First-principles data

Compound	Case	Theory	Remark	Transition-state energy (relative to the separated reactants) [eV]	Activation barrier (from the adsorbed state) [eV]	Shift of the transition-state energy by the inhibitor (inhibited less uninhibited surface, each at its best site) [eV]
amorphous SiO2 with 4.1 OH per nm²	reaction Ru(PhEt)(Et-chd) → Ru(PhEt)* + Et-chd (Ru(PhEt)(Et-chd) = (1-ethyl-1,4-cyclohexadiene)(ethylbenzene)ruthenium) at a full inhibitor layer of acetic acid (bound by AcOH + OH* → C2H3O2* + H2O; 3.4 per nm²), 1.45 nm² cell	optB88-vdW//r2SCAN+rVV10	not checked against measurements; from a constrained structure, not a true saddle; one patch of a glass that a learned potential made; the constraint may raise the top; the slab has a lower form; the true top may be higher	2.00	3.07	2.02